Computed values

amorphous In-Zn oxide (In:Zn = 1:5), Zn atom (bonded to 4 O; 3.77 Å from the defect) at an O vacancy with one H 2.7 Å away (charge -1; as H on metal; the missing O was bonded to 4 Zn; the metals nearest to the vacant site are Zn at 1.6 Å, Zn at 1.7 Å, Zn at 1.7 Å, Zn at 2.8 Å and Zn at 3.1 Å) | DFT (r2SCAN) (remark: such values missed their lab check; a learned potential made the glass; metals trap two of the electrons, and in HSE06 such forms are almost never as stable as charge +1) | quadrupole coupling C_Q of ⁶⁷Zn 21.8 MHz | field-gradient asymmetry η 0.29
amorphous gallium-zinc oxide (1:5 Ga:Zn), Zn atom (bonded to 4 O; 2.58 Å from the defect) at an O vacancy holding two H (charge +2; as one H on metal and a hydroxyl; the missing O was bonded to 2 Ga and 1 Zn; nearest metals Ga at 1.7 Å, Zn at 2.0 Å, Ga at 2.9 Å, Zn at 3.0 Å and Ga at 3.3 Å) | LAK on r2SCAN geometries (remark: such values missed their lab check; a learned potential made the glass) | quadrupole coupling C_Q of ⁶⁷Zn 17.0 MHz
amorphous indium-zinc oxide (1:1 In:Zn), Zn atom (bonded to 4 O; 2.50 Å from the defect) at interstitial H (charge -1; as a hydroxyl; nearest metals Zn at 2.4 Å, Zn at 2.5 Å, Zn at 2.6 Å, Zn at 2.8 Å and In at 3.3 Å) | HSE06 on r2SCAN geometries (remark: such values missed their lab check; a learned potential made the glass; it may ionize in a larger cell; metals trap two of the electrons, and in HSE06 such forms are almost never as stable as charge +1) | quadrupole coupling C_Q of ⁶⁷Zn 15.2 MHz
amorphous gallium-zinc oxide (1:2 Ga:Zn), Zn atom (bonded to 3 O; to 4 O without the defect; 3.34 Å from the defect) at an O vacancy holding two H (charge +2; as one H on metal and a hydroxyl; the missing O was bonded to 2 Ga and 1 Zn; nearest metals Ga at 1.9 Å, Ga at 1.9 Å, Ga at 2.9 Å, Zn at 3.0 Å and Zn at 3.3 Å) | LAK on r2SCAN geometries (remark: such values missed their lab check; a learned potential made the glass) | quadrupole coupling C_Q of ⁶⁷Zn 52.6 MHz
amorphous gallium-zinc oxide (2:1 Ga:Zn), Zn atom (bonded to 5 O; to 6 O without the defect; 3.01 Å from the defect) at an O vacancy holding two H (charge 0; as two H on metals; the missing O was bonded to 2 Ga and 2 Zn; nearest metals Ga at 2.2 Å, Ga at 2.4 Å, Zn at 2.5 Å, Zn at 2.6 Å and Ga at 3.6 Å) | DFT (r2SCAN) (remark: such values missed their lab check; a learned potential made the glass) | quadrupole coupling C_Q of ⁶⁷Zn 21.0 MHz | field-gradient asymmetry η 0.56
amorphous indium-zinc oxide (1:2 In:Zn), Zn atom (bonded to 5 O; to 4 O without the defect; 2.54 Å from the defect) at interstitial H (charge -1; as a hydroxyl; nearest metals Zn at 2.2 Å, In at 2.5 Å, Zn at 2.5 Å, Zn at 2.6 Å and Zn at 2.7 Å) | DFT (r2SCAN) (remark: such values missed their lab check; a learned potential made the glass; it may ionize in a larger cell; metals trap two of the electrons, and in HSE06 such forms are almost never as stable as charge +1; includes a lasting rearrangement of the glass) | quadrupole coupling C_Q of ⁶⁷Zn -12.4 MHz | field-gradient asymmetry η 0.78
amorphous In-Ga-Zn-O (In:Ga:Zn = 1:3:6), Zn atom (bonded to 5 O at 1.97 to 2.40 Å), defect-free, quenched sample 5 | LAK on r2SCAN geometries (remark: such values missed their lab check; a learned potential made the glass) | quadrupole coupling C_Q of ⁶⁷Zn 12.7 MHz
amorphous In-Ga-Zn-O (In:Ga:Zn = 1:1:2), Zn atom (bonded to 4 O; 3.31 Å from the defect) at an O vacancy with one H 3.4 Å away (charge -1; as H on metal; the missing O was bonded to 1 Ga and 3 Zn; the metals nearest to the vacant site are Zn at 1.5 Å, Ga at 1.6 Å, Zn at 2.8 Å, Zn at 3.3 Å and Zn at 3.4 Å) | HSE06 on r2SCAN geometries (remark: such values missed their lab check; a learned potential made the glass; metals trap two of the electrons, and in HSE06 such forms are almost never as stable as charge +1) | quadrupole coupling C_Q of ⁶⁷Zn 23.4 MHz
amorphous In-Ga-Zn oxide (In:Ga:Zn = 2:1:3), Zn atom (bonded to 4 O; 3.88 Å from the defect) at interstitial H (charge -1; as a hydroxyl; nearest metals Zn at 2.4 Å, Zn at 2.5 Å, Ga at 2.5 Å, In at 2.8 Å and Ga at 3.0 Å) | LAK on r2SCAN geometries (remark: such values missed their lab check; a learned potential made the glass; metals trap two of the electrons, and in HSE06 such forms are almost never as stable as charge +1; includes a lasting rearrangement of the glass) | quadrupole coupling C_Q of ⁶⁷Zn 12.4 MHz
amorphous indium-zinc oxide (1:3 In:Zn), Zn atom (bonded to 4 O and 1 H; to 4 O without the defect; 1.68 Å from the defect) at interstitial H (charge -1; as H on metal; nearest metals Zn at 1.6 Å, Zn at 1.7 Å, Zn at 2.8 Å, Zn at 3.1 Å and Zn at 3.2 Å) | DFT (r2SCAN) (remark: such values missed their lab check; a learned potential made the glass; usually not the lowest form at this charge; includes a lasting rearrangement of the glass) | quadrupole coupling C_Q of ⁶⁷Zn 18.0 MHz | field-gradient asymmetry η 0.12
amorphous In-Ga-Zn oxide (In:Ga:Zn = 5:1:6), Zn atom (bonded to 5 O; 2.75 Å from the defect) at an O vacancy with one H 2.4 Å away (charge -1; as H on metal; the missing O was bonded to 1 In and 2 Zn; the metals nearest to the vacant site are Zn at 1.5 Å, Zn at 1.6 Å, In at 2.4 Å, Zn at 2.8 Å and Zn at 2.9 Å) | DFT (r2SCAN) (remark: such values missed their lab check; a learned potential made the glass; it may ionize in a larger cell; metals trap two of the electrons, and in HSE06 such forms are almost never as stable as charge +1) | quadrupole coupling C_Q of ⁶⁷Zn 21.2 MHz | field-gradient asymmetry η 0.89